Simulation summary

The complex formed by a Zr-on-Hf substitution and a Ti-on-Hf substitution (Zr$_\text{Hf}$–Ti$_\text{Hf}$) in hafnia in Pca2$_{1}$ (charge -1, spin 1/2, about C1 symmetry, nucleus: Hf with 7 O at 2.05 to 2.29 Å, 3.37 Å from the atom with the most spin) was studied in r2SCAN on HSE06 geometries (remark: the electron may be partly the host's own), where its net spin on the atom (in its Voronoi cell) equals 0.003 electrons.

The complex formed by an O-site vacancy and a Ca-on-Ga substitution (V$_\text{O}$–Ca$_\text{Ga}$) in β-gallium(III) oxide (charge +3, spin 1, on the Ga site with 4 O at a mean 1.84 Å and the O site with 3 Ga at a mean 1.91 Å, about C1 symmetry, nucleus: Ga with 6 O at 1.92 to 2.07 Å, 2.07 Å from the atom with the most spin, mean of 2 alike) was studied in HSE, where its net spin on the atom (in its Voronoi cell) equals -0.006 electrons, its net s spin on the atom (in its PAW sphere) equals -0.003 electrons and its net p spin on the atom (in its PAW sphere) equals -0.005 electrons.

Within DD-PBE0 on HSE06 geometries, Hg on Si's site in β-Si3N4 in P63/m (charge -1, spin 1/2, about Cs symmetry, nucleus: Si with 4 N at 1.68 to 1.74 Å, 1.68 Å from the atom with the most spin) is found to have a net spin on the atom (in its Voronoi cell) of -0.001 electrons.

Au on Si's site next to interstitial Li in diamond cubic Si in Fd-3m (charge +1, spin 3/2, about C3v symmetry, nucleus: Si with 3 Si at 2.34 Å and 1 Au at 2.42 Å, 2.42 Å from the atom with the most spin) was studied in PBEsol on HSE06 geometries (remark: the ground state is unsure), where its net spin on the atom (in its Voronoi cell) equals 0.204 electrons.

Within r2SCAN on HSE06 geometries, the complex formed by a Ta-on-Zr substitution and a La-on-Zr substitution (Ta$_\text{Zr}$–La$_\text{Zr}$) in baddeleyite (zirconium dioxide) (charge -1, spin 1/2, about C1 symmetry, nucleus: La with 7 O at 2.27 to 2.46 Å, part of the defect, 3.38 Å from the atom with the most spin) is found to have a net spin on the atom (in its Voronoi cell) of 0.003 electrons.

A Co-on-La substitution (Co$_\text{La}$) in A-type lanthana (charge +3, spin 5/2, about Cs symmetry, nucleus: La with 7 O at 2.35 to 2.69 Å, 3.97 Å from the atom with the most spin, mean of 2 alike) was studied in DD-PBE0 on HSE06 geometries (remark: a lower, rearranged state exists), where its net spin on the atom (in its Voronoi cell) equals 0.004 electrons.

The complex formed by a P-site vacancy and a Si-on-Ga substitution (V$_\text{P}$–Si$_\text{Ga}$) in zinc-blende gallium(III) phosphide (charge +1, spin 1/2, about Cs symmetry, nucleus: Si with 3 P at 2.29 Å, part of the defect and with the most spin) was studied in r2SCAN on HSE06 geometries (remark: this charge is never the stable one), where its net spin on the atom (in its Voronoi cell) equals 0.376 electrons.

The complex formed by a Si-on-C antisite defect and a N-on-C substitution (Si$_\text{C}$–N$_\text{C}$) in 4H-silicon carbide (4H polytype, charge 0, spin 1/2, on the hexagonal site of C and the quasi-cubic site of C, about Cs symmetry, nucleus: Si with 3 C at 1.87 to 1.90 Å and 1 N at 1.88 Å, 2.78 Å from the atom with the most spin) was studied in DD-PBE0 on HSE06 geometries (remark: this charge is never the stable one), where its net spin on the atom (in its Voronoi cell) equals 0.090 electrons.

Within HSE, the complex formed by Na in an interstitial position and a Mg-on-Si substitution (Na$_\text{i}$–Mg$_\text{Si}$) in α-quartz silicon dioxide (charge 0, spin 1/2, about C1 symmetry, nucleus: Mg with 4 O at 1.82 to 1.97 Å, part of the defect, 1.97 Å from the atom with the most spin) is found to have a net spin on the atom (in its Voronoi cell) of -0.008 electrons, a net s spin on the atom (in its PAW sphere) of -0.002 electrons, a net p spin on the atom (in its PAW sphere) of -0.002 electrons and a net d spin on the atom (in its PAW sphere) of -0.001 electrons.

The complex formed by an Y-on-Hf substitution and a F-on-O substitution (Y$_\text{Hf}$–F$_\text{O}$) in HZO in Pc (polar orthorhombic phase, Hf and Zr in alternate (001) planes, charge -1, spin 1/2, on the O site with 1 Hf and 2 Zr at a mean 2.11 Å, about C1 symmetry, nucleus: Zr with 7 O at 2.07 to 2.21 Å, 3.31 Å from the atom with the most spin) was studied in HSE (remark: this charge is never the stable one), where its net spin on the atom (in its Voronoi cell) equals 0.098 electrons, its net s spin on the atom (in its PAW sphere) equals 0.007 electrons and its net d spin on the atom (in its PAW sphere) equals 0.069 electrons.

P on Si's site next to Y on Hf's site in HfSiO4 in I41/amd (charge -1, spin 1/2, about C1 symmetry, nucleus: P with 4 O at 1.58 to 1.68 Å, part of the defect and with the most spin) was studied in HSE (remark: this charge is never the stable one), where its net spin on the atom (in its Voronoi cell) equals 0.484 electrons, its net s spin on the atom (in its PAW sphere) equals 0.127 electrons, its net p spin on the atom (in its PAW sphere) equals 0.169 electrons and its net d spin on the atom (in its PAW sphere) equals 0.045 electrons.

P on In's site in zinc-blende InP in F-43m (charge +1, spin 1/2, about C3v symmetry, nucleus: In with 4 P at 2.54 to 2.65 Å, 4.8 Å from the atom with the most spin, mean of 6 alike) was studied in r2SCAN on HSE06 geometries (remark: its structure isn't quite that of the measured centre), where its net spin on the atom (in its Voronoi cell) equals 0.000 electrons.

A substitutional rhenium impurity at the tin site in rutile tin dioxide in P42/mnm, no. 136 (charge +2, spin 1/2, about D2h symmetry, nucleus: Sn with 6 O at 2.04 to 2.17 Å, 3.76 Å from the atom with the most spin, mean of 4 alike) was studied in r2SCAN on HSE06 geometries, where its net spin on the atom (in its Voronoi cell) equals 0.004 electrons.

Cd on Ga's site next to Cd on Ga's site in wurtzite GaN in P63mc (charge -1, spin 1/2, about Cs symmetry, nucleus: Cd with 4 N at 2.15 to 2.19 Å, part of the defect, 2.19 Å from the atom with the most spin, the lower in isotropic coupling's size of 2 such) was studied in HSE, where its net spin on the atom (in its Voronoi cell) equals 0.030 electrons, its net s spin on the atom (in its PAW sphere) equals -0.009 electrons, its net p spin on the atom (in its PAW sphere) equals 0.011 electrons, its net d spin on the atom (in its PAW sphere) equals 0.034 electrons and its net f spin on the atom (in its PAW sphere) equals 0.003 electrons.

The complex formed by a P-on-Si substitution and an Al-on-Si substitution (P$_\text{Si}$–Al$_\text{Si}$) in zirconium orthosilicate in I4$_{1}$/amd (charge +1, spin 1/2, about Cs symmetry, nucleus: Al with 4 O at 1.71 to 1.81 Å, part of the defect, 1.81 Å from the atom with the most spin) was studied in HSE, where its net spin on the atom (in its Voronoi cell) equals -0.005 electrons, its net s spin on the atom (in its PAW sphere) equals -0.003 electrons and its net p spin on the atom (in its PAW sphere) equals -0.006 electrons.

A vanadium-on-Si substitution in sinoite (disilicon dinitride oxide) (charge -2, spin 3/2, about C1 symmetry, nucleus: Si with 1 O at 1.64 Å and 3 N at 1.65 to 1.75 Å, 3.06 Å from the atom with the most spin) was studied in HSE, where its net spin on the atom (in its Voronoi cell) equals 0.009 electrons, its net s spin on the atom (in its PAW sphere) equals 0.002 electrons, its net p spin on the atom (in its PAW sphere) equals 0.002 electrons and its net d spin on the atom (in its PAW sphere) equals 0.002 electrons.

Within PBEsol on HSE06 geometries, the complex formed by a Ga-on-Si substitution and a Ga-on-Si substitution (Ga$_\text{Si}$–Ga$_\text{Si}$) in zinc-blende SiGe (an ordered alloy, charge -1, spin 1/2, about C2v symmetry, nucleus: Si with 4 Ge at 2.39 to 2.41 Å, 6.1 Å from the atom with the most spin, mean of 4 alike) (remark: the cell is far too small for this state) is found to have a net spin on the atom (in its Voronoi cell) of 0.009 electrons.

Within r2SCAN on HSE06 geometries, the complex formed by a N-site vacancy and an Y-on-Al substitution (V$_\text{N}$–Y$_\text{Al}$) in wurtzite aluminum nitride (charge 0, spin 1/2, about Cs symmetry, nucleus: Y with 4 N at 2.16 to 2.85 Å, part of the defect and with the most spin) is found to have a net spin on the atom (in its Voronoi cell) of 0.243 electrons.

The complex formed by an Y-on-Al substitution and a Cl-on-O substitution (Y$_\text{Al}$–Cl$_\text{O}$) in α-aluminum oxide in R$\bar{3}$c (charge 0, spin 1/2, about C1 symmetry, nucleus: Y with 8 O at 2.09 to 3.07 Å and 1 Cl at 2.44 Å, part of the defect and with the most spin) was studied in HSE (remark: this charge is never the stable one), where its net spin on the atom (in its Voronoi cell) equals 0.492 electrons, its net s spin on the atom (in its PAW sphere) equals 0.010 electrons, its net p spin on the atom (in its PAW sphere) equals 0.024 electrons, its net d spin on the atom (in its PAW sphere) equals 0.539 electrons and its net f spin on the atom (in its PAW sphere) equals 0.005 electrons.